## Sb2Se2S (R-3m, rhombohedral)
the study of doping limits (r2SCAN+rVV10, against HSE06's band edges) results
CBM energy minus n-type Fermi-level pinning energy: 0.02 eV
E_F − E_V at the p-type doping limit: -0.42 eV

## Zn2P2Se6 (C2/m, monoclinic)
the study of doping limits (r2SCAN+rVV10, against HSE06's band edges) results
CBM energy minus n-type Fermi-level pinning energy: 1.14 eV
E_F − E_V at the p-type doping limit: 0.00 eV

## Bi4As2S3 (P-3m1)
the study of doping limits (r2SCAN+rVV10, against HSE06's band edges) results
CBM energy minus n-type Fermi-level pinning energy: 0.13 eV
E_F − E_V at the p-type doping limit: 0.83 eV

## TlCuPS3 (P21/c, monoclinic)
the study of doping limits (r2SCAN, against HSE06's band edges) results
CBM energy minus n-type Fermi-level pinning energy: 1.51 eV

## delafossite CuGaO2
the study of doping limits (r2SCAN, against HSE06's band edges) results
CBM energy minus n-type Fermi-level pinning energy: 0.64 eV
E_F − E_V at the p-type doping limit: -0.70 eV

## double perovskite LiSr2ReO6 (I4/m, tetragonal)
the study of doping limits (r2SCAN, against HSE06's band edges) results
CBM energy minus n-type Fermi-level pinning energy: -1.17 eV
E_F − E_V at the p-type doping limit: 1.66 eV
minimum of the electron and hole doping limits: -1.17 eV

## Ca3AlN3 (P21/c, monoclinic)
the study of doping limits (r2SCAN+rVV10, against HSE06's band edges) results
CBM energy minus n-type Fermi-level pinning energy: 0.963 eV
E_F − E_V at the p-type doping limit: 0.49 eV

## InAlTe3 (Cc, monoclinic)
the study of doping limits (r2SCAN, against HSE06's band edges) results
CBM energy minus n-type Fermi-level pinning energy: 0.07 eV

## sulvanite-type Cu3NbTe4
the study of doping limits (r2SCAN+rVV10, against HSE06's band edges) results
CBM energy minus n-type Fermi-level pinning energy: 0.011 eV
E_F − E_V at the p-type doping limit: -0.19 eV

## CuMg2InS4 (I-42m)
the study of doping limits (r2SCAN+rVV10, against HSE06's band edges) results
CBM energy minus n-type Fermi-level pinning energy: 0.58 eV
E_F − E_V at the p-type doping limit: 0.86 eV
minimum of the electron and hole doping limits: 0.58 eV

## BaZnO2 (Cmcm, orthorhombic)
the study of doping limits (r2SCAN, against HSE06's band edges) results
CBM energy minus n-type Fermi-level pinning energy: 0.43 eV
E_F − E_V at the p-type doping limit: 0.32 eV

## Ti2SnO6 (Pnnm)
the study of doping limits (r2SCAN, against HSE06's band edges) results
CBM energy minus n-type Fermi-level pinning energy: 0.03 eV

## HfGeSe3 (Pnma)
the study of doping limits (r2SCAN+rVV10, against HSE06's band edges) results
CBM energy minus n-type Fermi-level pinning energy: 0.12 eV
E_F − E_V at the p-type doping limit: -0.09 eV
minimum of the electron and hole doping limits: -0.09 eV

## SrZrSe3 (Pnma)
the study of doping limits (r2SCAN, against HSE06's band edges) results
CBM energy minus n-type Fermi-level pinning energy: -0.53 eV
E_F − E_V at the p-type doping limit: -0.52 eV
larger of the doping-limit offsets E_C − E_lim(n) and E_lim(p) − E_V: -0.52 eV

## PoO2 (Pbca, orthorhombic)
the study of doping limits (r2SCAN, against HSE06's band edges) results
CBM energy minus n-type Fermi-level pinning energy: 0.70 eV
E_F − E_V at the p-type doping limit: 1.11 eV

## Na2SiO3 (Cmc21)
the study of doping limits (r2SCAN, against HSE06's band edges) results
CBM energy minus n-type Fermi-level pinning energy: -0.25 eV
E_F − E_V at the p-type doping limit: 0.32 eV